Calculated properties

Cu₅Sb₂ in #72 / DFT-r2SCAN / average net Bader charge per Cu atom: 0.04 e / average net Bader charge per Sb atom: -0.09 e
BaZnBiSb in #139 / r²SCAN+rVV10 / dNN(Zn–Sb): 2.76 angstrom / nearest-neighbour Bi–Bi distance: 3.22 angstrom / dNN(Ba–Sb): 3.55 angstrom
V₅In in #65 / DFT-r2SCAN / EFG Vzz (In): 8.62 ×10²¹ V/m² / indium electric field gradient (EFG) asymmetry parameter: 0.74 / size of the In NMR quadrupolar coupling CQ: 161 MHz / highest In NQR frequency: 25.6 MHz
Mn₆Rh₅Pd in #65 / DFT-r2SCAN / V/N: 14.1 Å³/atom